Relaxed structures from a DFT study of Al on Y's site next to interstitial O in Y2O3 (Ia-3)

They can include metastable forms, forms that only their symmetry keeps from distorting, and reference structures, such as a clean host or a free molecule. Many lattices were held, and may come from another functional. Learned potentials proposed many of the starting structures, and made any amorphous part.

A supercell with the defect (1 Al, 49 O and 31 Y atoms, charge -2), relaxed in r2SCAN:
81
Lattice="0 10.6089 0 0 0 -10.6089 -10.6089 0 0" pbc="T T T"
Y -10.588 5.224 -10.584
Y -7.878 8.266 -10.582
O -6.814 1.382 -9.587
O -3.796 3.954 -9.563
O -9.089 6.643 -9.539
O -1.036 1.446 -9.276
O -4.253 6.849 -9.275
O -1.541 9.189 -9.343
O -9.511 3.752 -9.22
O -1.353 6.353 -9.157
O -6.312 9.162 -9.235
O -3.933 1.05 -9.085
O -6.666 4.276 -9.15
O -9.248 9.517 -9.118
Y -5.314 2.663 -8.312
Y 0 7.944 -8.248
Y -7.63 0.007 -7.972
Y -3.002 5.349 -7.994
Y -2.321 0.016 -7.919
Y -8.282 5.282 -7.947
Y -0.013 2.633 -7.632
Y -5.298 7.984 -7.627
O -9.269 1.028 -6.787
O -1.374 4.294 -6.84
O -6.69 6.364 -6.803
O -3.94 9.58 -6.821
O -6.401 1.514 -6.716
O -4.288 3.862 -6.717
O -9.559 6.778 -6.664
O -1.024 9.113 -6.595
O -1.496 1.421 -6.359
O -3.809 6.692 -6.378
O -6.858 9.237 -6.379
O -9.137 3.917 -6.343
Y -5.291 0.006 -5.274
Y -0.066 0.033 -5.265
Y -7.969 2.298 -5.301
Y -2.697 3.019 -5.325
Y -5.316 5.332 -5.303
Y -0.012 5.321 -5.286
Y -7.988 7.633 -5.282
Y -2.711 8.323 -5.281
O -3.969 1.519 -4.462
O -6.815 3.934 -4.291
O -1.514 6.72 -4.232
O -9.205 9.239 -4.241
O -4.45 8.934 -4.121
O -9.584 1.494 -3.912
O -1.049 3.808 -3.936
O -6.402 6.786 -3.919
O -6.721 1.039 -3.811
O -3.938 4.312 -3.817
O -9.256 6.343 -3.802
O -1.608 9.735 -3.802
Y -5.275 2.621 -3.025
Y -0.056 7.989 -2.871
Y -7.625 5.308 -2.659
Y -2.287 5.271 -2.648
Y -8.29 10.589 -2.637
Y -5.272 8.015 -2.362
Y -0.05 2.61 -2.306
Al -2.321 10.139 -2.198
O -1.569 1.038 -1.6
O -9.246 4.2 -1.511
O -3.863 6.429 -1.518
O -6.619 9.59 -1.499
O -6.389 3.865 -1.408
O -0.929 6.533 -1.406
O -9.305 9.031 -1.39
O -1.248 9.064 -1.334
O -3.751 9.454 -1.294
O -4.446 1.745 -1.216
O -6.753 6.688 -1.058
O -9.199 1.324 -1.047
O -1.498 3.854 -1.029
Y -5.275 0.068 -0.076
Y -2.484 7.678 -0.112
Y -0.069 10.428 -0.052
Y -2.702 2.295 -0.014
Y -7.945 2.97 -0.042
Y -5.265 5.324 -0.043

A supercell with the defect (1 Al, 49 O and 31 Y atoms, charge -2), relaxed in HSE06:
81
Lattice="0 10.6089 0 0 0 -10.6089 -10.6089 0 0" pbc="T T T"
Y -10.589 5.223 -10.586
Y -7.876 8.268 -10.584
O -6.812 1.383 -9.586
O -3.798 3.954 -9.564
O -9.09 6.643 -9.539
O -1.043 1.444 -9.271
O -4.256 6.843 -9.267
O -1.536 9.187 -9.337
O -9.515 3.754 -9.221
O -1.352 6.355 -9.159
O -6.316 9.165 -9.236
O -3.933 1.051 -9.091
O -6.669 4.271 -9.148
O -9.248 9.515 -9.119
Y -5.313 2.663 -8.315
Y 0 7.945 -8.249
Y -7.627 0.008 -7.972
Y -3.006 5.351 -7.993
Y -2.32 0.016 -7.92
Y -8.286 5.282 -7.948
Y -0.013 2.632 -7.629
Y -5.3 7.985 -7.624
O -9.266 1.032 -6.783
O -1.374 4.292 -6.839
O -6.692 6.363 -6.8
O -3.94 9.576 -6.821
O -6.404 1.515 -6.721
O -4.282 3.87 -6.723
O -9.559 6.776 -6.664
O -1.028 9.116 -6.595
O -1.492 1.419 -6.359
O -3.814 6.693 -6.377
O -6.861 9.236 -6.381
O -9.138 3.918 -6.346
Y -5.293 0.009 -5.276
Y -0.064 0.032 -5.267
Y -7.969 2.297 -5.302
Y -2.697 3.023 -5.329
Y -5.316 5.331 -5.304
Y -0.01 5.321 -5.285
Y -7.988 7.628 -5.282
Y -2.716 8.326 -5.278
O -3.992 1.541 -4.488
O -6.813 3.933 -4.285
O -1.512 6.721 -4.229
O -9.211 9.237 -4.238
O -4.454 8.94 -4.123
O -9.58 1.49 -3.913
O -1.048 3.81 -3.936
O -6.4 6.783 -3.921
O -6.723 1.039 -3.813
O -3.934 4.311 -3.822
O -9.251 6.341 -3.806
O -1.603 9.731 -3.796
Y -5.276 2.623 -3.031
Y -0.055 7.986 -2.865
Y -7.618 5.309 -2.658
Y -2.284 5.27 -2.65
Y -8.292 10.587 -2.638
Y -5.268 8.016 -2.364
Y -0.045 2.61 -2.305
Al -2.312 10.132 -2.189
O -1.566 1.036 -1.593
O -9.243 4.2 -1.507
O -3.86 6.428 -1.515
O -6.616 9.585 -1.5
O -6.39 3.874 -1.405
O -0.935 6.528 -1.404
O -9.3 9.033 -1.388
O -1.242 9.057 -1.325
O -3.748 9.452 -1.292
O -4.452 1.748 -1.219
O -9.2 1.325 -1.052
O -6.748 6.69 -1.057
O -1.493 3.847 -1.033
Y -5.278 0.074 -0.081
Y -2.478 7.674 -0.11
Y -2.706 2.294 -0.017
Y -7.944 2.976 -0.04
Y -5.266 5.327 -0.04
Y -0.068 10.425 -0.048

A supercell with the defect (1 Al, 49 O and 31 Y atoms, charge -2), relaxed in PBEsol:
81
Lattice="0 10.6089 0 0 0 -10.6089 -10.6089 0 0" pbc="T T T"
Y -10.59 5.226 -10.585
Y -7.879 8.272 -10.585
O -6.806 1.384 -9.585
O -3.807 3.952 -9.564
O -9.098 6.646 -9.536
O -1.042 1.446 -9.271
O -4.261 6.836 -9.265
O -1.529 9.19 -9.34
O -9.512 3.761 -9.218
O -1.357 6.357 -9.16
O -6.317 9.166 -9.235
O -3.931 1.052 -9.093
O -6.671 4.271 -9.15
O -9.246 9.513 -9.125
Y -5.314 2.662 -8.318
Y -10.607 7.945 -8.254
Y -7.624 0.006 -7.973
Y -3.012 5.35 -7.995
Y -2.315 0.017 -7.92
Y -8.291 5.283 -7.947
Y -0.013 2.635 -7.626
Y -5.303 7.983 -7.621
O -9.265 1.033 -6.782
O -1.377 4.293 -6.835
O -6.696 6.365 -6.795
O -3.938 9.574 -6.819
O -6.405 1.507 -6.72
O -4.285 3.868 -6.722
O -9.559 6.774 -6.663
O -1.026 9.12 -6.597
O -1.487 1.422 -6.359
O -3.821 6.693 -6.379
O -6.854 9.233 -6.384
O -9.142 3.917 -6.345
Y -5.293 0.005 -5.277
Y -0.06 0.032 -5.27
Y -7.968 2.293 -5.304
Y -2.697 3.028 -5.33
Y -5.318 5.33 -5.304
Y -0.011 5.321 -5.284
Y -7.989 7.625 -5.281
Y -2.712 8.324 -5.284
O -3.986 1.533 -4.485
O -6.808 3.931 -4.285
O -1.508 6.721 -4.228
O -9.206 9.237 -4.236
O -4.439 8.945 -4.112
O -9.577 1.488 -3.912
O -1.05 3.813 -3.933
O -6.401 6.783 -3.92
O -6.719 1.039 -3.818
O -3.934 4.309 -3.826
O -9.251 6.341 -3.808
O -1.593 9.723 -3.807
Y -5.275 2.621 -3.035
Y -0.06 7.994 -2.873
Y -7.617 5.307 -2.659
Y -2.283 5.271 -2.649
Y -8.294 10.59 -2.638
Y -5.272 8.014 -2.357
Y -0.043 2.612 -2.301
Al -2.328 10.137 -2.198
O -1.559 1.043 -1.592
O -9.244 4.199 -1.502
O -3.864 6.429 -1.509
O -6.62 9.584 -1.495
O -6.391 3.867 -1.405
O -0.939 6.533 -1.406
O -9.307 9.042 -1.39
O -1.245 9.059 -1.327
O -3.76 9.439 -1.279
O -4.438 1.736 -1.226
O -9.197 1.327 -1.052
O -6.754 6.688 -1.061
O -1.49 3.853 -1.031
Y -5.278 0.072 -0.076
Y -2.479 7.672 -0.112
Y -0.07 10.426 -0.054
Y -2.703 2.295 -0.013
Y -7.945 2.978 -0.038
Y -5.27 5.327 -0.039

A supercell with the defect (1 Al, 49 O and 31 Y atoms, charge -2), relaxed in RPBE:
81
Lattice="0 10.6089 0 0 0 -10.6089 -10.6089 0 0" pbc="T T T"
Y -10.589 5.225 -10.583
Y -7.879 8.262 -10.579
O -6.822 1.377 -9.587
O -3.792 3.957 -9.567
O -9.085 6.641 -9.542
O -1.03 1.455 -9.283
O -4.261 6.857 -9.278
O -1.553 9.189 -9.342
O -9.513 3.745 -9.223
O -1.355 6.351 -9.151
O -6.309 9.155 -9.235
O -3.935 1.046 -9.077
O -6.664 4.279 -9.141
O -9.254 9.524 -9.115
Y -5.314 2.661 -8.31
Y -0.002 7.945 -8.249
Y -7.631 0.006 -7.969
Y -3.003 5.348 -7.993
Y -2.322 0.02 -7.919
Y -8.282 5.281 -7.946
Y -0.013 2.635 -7.634
Y -5.3 7.982 -7.626
O -9.268 1.027 -6.796
O -1.372 4.298 -6.848
O -6.688 6.358 -6.808
O -3.942 9.583 -6.827
O -6.392 1.519 -6.71
O -4.289 3.848 -6.71
O -9.563 6.785 -6.662
O -1.014 9.106 -6.594
O -1.499 1.421 -6.357
O -3.806 6.686 -6.374
O -6.864 9.24 -6.371
O -9.13 3.92 -6.338
Y -5.283 0.006 -5.267
Y -0.062 0.036 -5.27
Y -7.966 2.299 -5.301
Y -2.696 3.012 -5.319
Y -5.316 5.329 -5.301
Y -0.012 5.321 -5.287
Y -7.988 7.633 -5.282
Y -2.709 8.321 -5.285
O -3.94 1.496 -4.434
O -6.818 3.934 -4.292
O -1.52 6.718 -4.238
O -9.198 9.242 -4.247
O -4.441 8.936 -4.112
O -9.581 1.502 -3.916
O -1.044 3.801 -3.94
O -6.399 6.792 -3.922
O -6.712 1.033 -3.803
O -3.94 4.311 -3.809
O -9.26 6.336 -3.797
O -1.609 9.749 -3.822
Y -5.269 2.615 -3.021
Y -0.058 7.993 -2.879
Y -7.626 5.305 -2.658
Y -2.287 5.271 -2.648
Y -8.289 10.587 -2.637
Y -5.276 8.014 -2.36
Y -0.048 2.613 -2.309
Al -2.343 10.154 -2.216
O -1.577 1.061 -1.622
O -9.247 4.202 -1.516
O -3.868 6.424 -1.524
O -6.619 9.592 -1.504
O -6.384 3.856 -1.405
O -0.926 6.539 -1.407
O -9.304 9.017 -1.393
O -1.253 9.074 -1.341
O -3.763 9.45 -1.282
O -4.447 1.741 -1.215
O -6.764 6.681 -1.053
O -9.192 1.319 -1.043
O -1.503 3.862 -1.022
Y -5.278 0.066 -0.072
Y -2.489 7.679 -0.114
Y -0.07 10.431 -0.054
Y -2.702 2.297 -0.013
Y -7.945 2.968 -0.042
Y -5.267 5.323 -0.042
